Computed values

reaction SiCl4* → SiCl3* + Cl* on Si-terminated tetragonal MoSi2(112) precovered with 3.6 (Cp) per nm², supercell area of 1.65 nm² | r2SCAN+rVV10//rev-vdW-DF2 (remark: the same calculation in rev-vdW-DF2 missed its lab check on clean surfaces' barriers; the barrier may be too high, as the path starts above the reactants' lowest state; the layer rearranges into a higher form than its reference, and a lower one may exist; the search may have missed a lower arrangement of the layer; the saddle is mainly another motion than the bond's breaking; the clean surface's cell may differ in width) | TS energy shift, covered minus clean surface, gas-referenced 1.84 eV
amorphous Ga-Zn mixed oxide with a molar Ga-to-Zn ratio of 1:2, Zn atom (bonded to 4 O; 2.39 Å from the defect) at interstitial H (charge -1; as a hydroxyl; nearest metals Zn at 2.3 Å, Zn at 2.4 Å, Zn at 2.4 Å, Zn at 2.7 Å and Ga at 2.9 Å) | HSE06 on r2SCAN geometries (remark: such values missed their lab check; a learned potential made the glass; it may ionize in a larger cell; metals trap two of the electrons, and in HSE06 such forms are almost never as stable as charge +1; includes a lasting rearrangement of the glass) | ⁶⁷Zn quadrupole coupling C_Q (eQV_zz/h) -25.8 MHz
Zn-doped rock-salt CaO (4 Zn replacing Ca in 16 formula units), single special quasi-random structure, zero-stress relaxed, space group Cm (No. 8), pseudocubic axes with a ≤ b ≤ c, monodomain, 0 K, constant-strain conditions | LDA (remark: not checked against measurements; functionals give different space groups; the cell is polar, so this may be a frozen ferroelectric's response) | large-signal εr (E ∥ b, ±1 MV/cm) 34.3 | induced polarization along b at 1 MV/cm (stiffer sense) 2.94 μC cm⁻² | stored energy density at 1 MV/cm along the b axis for the stiffer field polarity 1.45 J/cm³ | change in polarization on applying 1 MV/cm along the softer of the ±b directions 2.96 μC cm⁻² | dielectric energy density at 1 MV/cm applied in the more easily polarised sense of the b axis 1.46 J/cm³
gaseous Hf(OEt), name: ethoxohafnium | G0W0@ωB97X-D3(BJ)//ωB97X-D3(BJ) (remark: not checked against measurements) | binding energy of occupied level 7, counted from the highest, with levels of like energy grouped 16.2 eV | binding energy of occupied level 8, counted from the highest, with levels of like energy grouped 16.4 eV | binding energy of occupied level 9, counted from the highest, with levels of like energy grouped 20.6 eV | binding energy of occupied level 10, counted from the highest, with levels of like energy grouped 24.2 eV | binding energy of occupied level 11, counted from the highest, with levels of like energy grouped 30.4 eV | binding energy of occupied level 12, counted from the highest, with levels of like energy grouped 39.9 eV